{"compound": "reaction of adsorbed Al(CH3CH(CH2)CH3)2 with adsorbed CoCl2 to give adsorbed Al(CH3CH(CH2)CH3)2Cl and CoCl on the Al/Co-terminated (110) surface of CoAl", "method": "harmonic transition-state theory on rev-vdW-DF2", "remark": "this method missed its lab check on barriers; the program warned about an electronic state; the barrier may be too low, as DFT didn't follow the whole path", "log10(k_f/s⁻¹) at 200 °C, per site at unit coverages": 8.4, "log10(k_f/s⁻¹) at 300 °C, per site at unit coverages": 9.2, "log10(k_f/s⁻¹) at 400 °C, per site at unit coverages": 9.7, "log10 of the reverse rate coefficient in s⁻¹ per surface site at 300 °C, for unit coverages of the reacting species": 6.6}
{"compound": "the reaction cyclo[CH(SiI2)CHCHCHCH]* → cyclo[CH(SiI)CHCHCHCH]* + I* on Si-terminated CoSi2(111)", "method": "harmonic transition-state theory on r²SCAN+rVV10//rev-vdW-DF2", "remark": "the same calculation in rev-vdW-DF2 missed its lab check on barriers; the saddle has no imaginary mode on a rigid slab", "log10 k_fwd (s⁻¹) at 200 °C": 12.0, "log10 k_fwd (s⁻¹) at 300 °C": 12.2, "log10 k_fwd (s⁻¹) at 400 °C": 12.3, "log10 of the reverse rate coefficient in s⁻¹ per surface site at 300 °C, for unit coverages of the reacting species": 8.3}
{"compound": "loss of one O atom from adsorbed RuO2 to the Ru(0001) surface, leaving RuO* and O*, at a silicon precoverage of 15.7 atoms per nm²", "system": "lateral cell area: 1.02 nm²", "method": "harmonic transition-state theory on optB88-vdW//rev-vdW-DF2", "remark": "the same calculation in rev-vdW-DF2 missed its lab check on clean surfaces' barriers; the layer is metastable; no saddle was found on the path", "log10 k_fwd (s⁻¹) at 200 °C": 12.5, "log10 k_fwd (s⁻¹) at 300 °C": 12.7, "log10 k_fwd (s⁻¹) at 400 °C": 12.9, "log10 of the reverse rate coefficient in s⁻¹ per surface site at 300 °C, for unit coverages of the reacting species": 9.2, "common logarithm of the reaction probability per molecule striking the surface from the gas at 300 °C": 0.0}
{"compound": "*CCO → *C2 + *O on Mo(110) predosed with oxygen to 10.7 atoms nm⁻²", "system": "lateral cell area: 1.12 nm²", "method": "harmonic transition-state theory on optB88-vdW//rev-vdW-DF2", "remark": "the same calculation in rev-vdW-DF2 missed its lab check on clean surfaces' barriers; the layer has a lower arrangement that the search missed; the barrier may be too high, as the path starts above the reactants' lowest state; the layer rearranges into a higher form than its reference, and a lower one may exist", "log10 k_fwd (s⁻¹) at 200 °C": -11.8, "log10 k_fwd (s⁻¹) at 300 °C": -7.8, "log10 k_fwd (s⁻¹) at 400 °C": -4.9}
{"compound": "the reaction RhF6* + BH2* → RhF5* + BH2F* on Rh(111)", "method": "harmonic transition-state theory on r²SCAN+rVV10//rev-vdW-DF2", "remark": "the same calculation in rev-vdW-DF2 missed its lab check on barriers; the energy of spin polarization is rev-vdW-DF2's; the slab's lower magnetic state isn't used; further bonds break past the saddle", "log10(k_f/s⁻¹) at 200 °C, per site at unit coverages": 8.2, "log10(k_f/s⁻¹) at 300 °C, per site at unit coverages": 9.0, "log10(k_f/s⁻¹) at 400 °C, per site at unit coverages": 9.6, "log10 of the reverse rate coefficient in s⁻¹ per surface site at 300 °C, for unit coverages of the reacting species": 1.8}
{"compound": "SiI3 transfer from adsorbed cyclo[CH(SiI3)CHCHCHCH] to the Si-terminated IrSi(011) surface (indexed with b < a < c) to leave adsorbed Cp", "method": "harmonic transition-state theory on RPBE//rev-vdW-DF2", "log10 k_fwd (s⁻¹) at 200 °C": 2.2, "log10 k_fwd (s⁻¹) at 300 °C": 4.4, "log10 k_fwd (s⁻¹) at 400 °C": 5.9, "log10 of the reverse rate coefficient in s⁻¹ per surface site at 300 °C, for unit coverages of the reacting species": -2.2, "common logarithm of the reaction probability per molecule striking the surface from the gas at 300 °C": -12.1}
{"compound": "the reaction Ni(CH2CHCH)* → Ni* + CH2CHCH* on Al/Ni-terminated NiAl(110) precovered with 6.4 Al(CH3) per nm²", "system": "0.94 nm² cell", "method": "harmonic transition-state theory on optB88-vdW//rev-vdW-DF2", "remark": "the same calculation in rev-vdW-DF2 missed its lab check on clean surfaces' barriers; the layer rearranges into a higher form than its reference, and a lower one may exist; an adsorbed state may be short-lived; the barrier may be far too high, as the path may not begin at the reactant's lowest pose; the saddle has no imaginary mode on a rigid slab; the barrier may be too low, as DFT didn't follow the whole path", "log10 k_fwd (s⁻¹) at 200 °C": 1.7, "log10 k_fwd (s⁻¹) at 300 °C": 3.7, "log10 k_fwd (s⁻¹) at 400 °C": 5.0, "log10 of the reverse rate coefficient in s⁻¹ per surface site at 300 °C, for unit coverages of the reacting species": 1.8}
{"compound": "cleavage of hydrogen from surface-bound CH2CH, with CH2C and H both staying adsorbed, on NiSi2(111) terminated by silicon", "method": "harmonic transition-state theory on r²SCAN+rVV10//rev-vdW-DF2", "remark": "the same calculation in rev-vdW-DF2 missed its lab check on barriers", "log10 k_fwd (s⁻¹) at 200 °C": -3.0, "log10 k_fwd (s⁻¹) at 300 °C": -0.4, "log10 k_fwd (s⁻¹) at 400 °C": 1.4, "log10 of the reverse rate coefficient in s⁻¹ per surface site at 300 °C, for unit coverages of the reacting species": 5.3}
{"compound": "HI(a) → H(a) + I(a) dissociation step on the Si-terminated Mo3Si(110) facet", "method": "harmonic transition-state theory on optB88-vdW//rev-vdW-DF2", "remark": "the same calculation in rev-vdW-DF2 missed its lab check on barriers", "log10 k_fwd (s⁻¹) at 200 °C": 12.1, "log10 k_fwd (s⁻¹) at 300 °C": 12.2, "log10 k_fwd (s⁻¹) at 400 °C": 12.3, "log10 of the reverse rate coefficient in s⁻¹ per surface site at 300 °C, for unit coverages of the reacting species": 4.7, "common logarithm of the reaction probability per molecule striking the surface from the gas at 300 °C": 0.0}
{"compound": "CHCHO(a) → C2H2(a) + O(a) on the Ir(111) facet", "method": "harmonic transition-state theory on RPBE//rev-vdW-DF2", "log10 k_fwd (s⁻¹) at 200 °C": -2.6, "log10 k_fwd (s⁻¹) at 300 °C": 0.1, "log10 k_fwd (s⁻¹) at 400 °C": 2.0, "log10 of the reverse rate coefficient in s⁻¹ per surface site at 300 °C, for unit coverages of the reacting species": 0.4}
{"compound": "CH3C(CH2)N* dissociation into CH3CCH2* and N* on the N-terminated ε-TaN(10-11) surface", "method": "harmonic transition-state theory on optB88-vdW//rev-vdW-DF2", "remark": "the same calculation in rev-vdW-DF2 missed its lab check on barriers", "log10 k_fwd (s⁻¹) at 200 °C": -1.8, "log10 k_fwd (s⁻¹) at 300 °C": 0.9, "log10 k_fwd (s⁻¹) at 400 °C": 2.7, "log10 of the reverse rate coefficient in s⁻¹ per surface site at 300 °C, for unit coverages of the reacting species": -1.5}
{"compound": "the reaction CoH* + H* → Co* + H2* on Co(0001)", "method": "harmonic transition-state theory on RPBE//rev-vdW-DF2", "remark": "probably too high; only an estimate, as no saddle converged", "log10(k_f/s⁻¹) at 200 °C, per site at unit coverages": 4.9, "log10(k_f/s⁻¹) at 300 °C, per site at unit coverages": 6.6, "log10(k_f/s⁻¹) at 400 °C, per site at unit coverages": 7.8, "log10 of the reverse rate coefficient in s⁻¹ per surface site at 300 °C, for unit coverages of the reacting species": 10.2}
{"compound": "the reaction CH2CHO* → CHCHO* + H* on W(110)", "method": "harmonic transition-state theory on RPBE//rev-vdW-DF2", "log10 k_fwd (s⁻¹) at 200 °C": 9.2, "log10 k_fwd (s⁻¹) at 300 °C": 9.9, "log10 k_fwd (s⁻¹) at 400 °C": 10.4, "log10 of the reverse rate coefficient in s⁻¹ per surface site at 300 °C, for unit coverages of the reacting species": 4.3}
{"compound": "cleavage of fluorine from surface-bound SiClF2, with SiClF and F both staying adsorbed, on NbSi2(10-12) terminated by silicon", "method": "harmonic transition-state theory on RPBE//rev-vdW-DF2", "log10 k_fwd (s⁻¹) at 200 °C": 11.3, "log10 k_fwd (s⁻¹) at 300 °C": 11.6, "log10 k_fwd (s⁻¹) at 400 °C": 11.7, "log10 of the reverse rate coefficient in s⁻¹ per surface site at 300 °C, for unit coverages of the reacting species": 12.6}
{"compound": "surface reaction CHNH2_ads → CNH2_ads + H_ads on Al3Sc(111), Al/Sc termination", "method": "harmonic transition-state theory on r²SCAN+rVV10//rev-vdW-DF2", "remark": "the same calculation in rev-vdW-DF2 missed its lab check on barriers", "log10 k_fwd (s⁻¹) at 200 °C": 0.1, "log10 k_fwd (s⁻¹) at 300 °C": 2.5, "log10 k_fwd (s⁻¹) at 400 °C": 4.2, "log10 of the reverse rate coefficient in s⁻¹ per surface site at 300 °C, for unit coverages of the reacting species": 6.2}
{"compound": "Rh(CH3)Cl2(a) → RhCl2(a) + CH3(a), RhAl(110), Al/Rh termination", "method": "harmonic transition-state theory on r²SCAN+rVV10//rev-vdW-DF2", "remark": "the same calculation in rev-vdW-DF2 missed its lab check on barriers", "log10 k_fwd (s⁻¹) at 200 °C": 6.0, "log10 k_fwd (s⁻¹) at 300 °C": 7.1, "log10 k_fwd (s⁻¹) at 400 °C": 7.9, "log10 of the reverse rate coefficient in s⁻¹ per surface site at 300 °C, for unit coverages of the reacting species": 3.8}
{"compound": "elementary step CH3C(O)CH2O* + O* → CH2C(O)CH2O* + OH* on Cu(111)", "method": "harmonic transition-state theory on RPBE//rev-vdW-DF2", "log10(k_f/s⁻¹) at 200 °C, per site at unit coverages": 6.7, "log10(k_f/s⁻¹) at 300 °C, per site at unit coverages": 7.5, "log10(k_f/s⁻¹) at 400 °C, per site at unit coverages": 8.1, "log10 of the reverse rate coefficient in s⁻¹ per surface site at 300 °C, for unit coverages of the reacting species": 11.6}
{"compound": "reaction Ni(cyclo[C(CHCH3)CHCHCHCH])* → Ni* + cyclo[C(CHCH3)CHCHCHCH]* on Ni/Si-terminated NiSi(111)", "method": "harmonic transition-state theory on RPBE//rev-vdW-DF2", "remark": "the saddle has no imaginary mode on a rigid slab; the surface itself rearranges; the saddle is mainly another motion than the bond's breaking", "log10 k_fwd (s⁻¹) at 200 °C": 0.0, "log10 k_fwd (s⁻¹) at 300 °C": 2.1, "log10 k_fwd (s⁻¹) at 400 °C": 3.7, "log10 of the reverse rate coefficient in s⁻¹ per surface site at 300 °C, for unit coverages of the reacting species": 6.5}
{"compound": "surface step TiF4* + AlH3* → AlH3F* + TiF3* on the aluminum-terminated (110) face of Al3Ti", "method": "harmonic transition-state theory on optB88-vdW//rev-vdW-DF2", "remark": "the same calculation in rev-vdW-DF2 missed its lab check on barriers", "log10(k_f/s⁻¹) at 200 °C, per site at unit coverages": 2.1, "log10(k_f/s⁻¹) at 300 °C, per site at unit coverages": 4.0, "log10(k_f/s⁻¹) at 400 °C, per site at unit coverages": 5.3, "log10 of the reverse rate coefficient in s⁻¹ per surface site at 300 °C, for unit coverages of the reacting species": 8.6}
{"compound": "reaction Me-amd* → CH3NC(CH3)NCH2* + H* on Al/Ir-terminated IrAl(110)", "system": "Me-amd: N,N'-dimethylacetamidinate", "method": "harmonic transition-state theory on r²SCAN+rVV10//rev-vdW-DF2", "remark": "the same calculation in rev-vdW-DF2 missed its lab check on barriers", "log10 k_fwd (s⁻¹) at 200 °C": 7.3, "log10 k_fwd (s⁻¹) at 300 °C": 8.3, "log10 k_fwd (s⁻¹) at 400 °C": 9.0, "log10 of the reverse rate coefficient in s⁻¹ per surface site at 300 °C, for unit coverages of the reacting species": 2.9}
{"compound": "splitting of chemisorbed CH3CCHC into adsorbed CH2CCHC and a hydrogen adatom on Al-terminated θ-CuAl2(001)", "method": "harmonic transition-state theory on rev-vdW-DF2", "remark": "this method missed its lab check on barriers; the surface itself rearranges", "log10 k_fwd (s⁻¹) at 200 °C": 3.1, "log10 k_fwd (s⁻¹) at 300 °C": 4.7, "log10 k_fwd (s⁻¹) at 400 °C": 5.8, "log10 of the reverse rate coefficient in s⁻¹ per surface site at 300 °C, for unit coverages of the reacting species": 8.8}
{"compound": "SiH3CH3* dissociation into SiH2CH3* and H* on the Si-terminated C49-TiSi2(021) surface (a < c < b)", "method": "harmonic transition-state theory on optB88-vdW//rev-vdW-DF2", "remark": "the same calculation in rev-vdW-DF2 missed its lab check on barriers; DFT didn't follow the whole path", "log10 k_fwd (s⁻¹) at 200 °C": 10.6, "log10 k_fwd (s⁻¹) at 300 °C": 10.8, "log10 k_fwd (s⁻¹) at 400 °C": 10.9, "log10 of the reverse rate coefficient in s⁻¹ per surface site at 300 °C, for unit coverages of the reacting species": 2.4, "common logarithm of the reaction probability per molecule striking the surface from the gas at 300 °C": -2.0}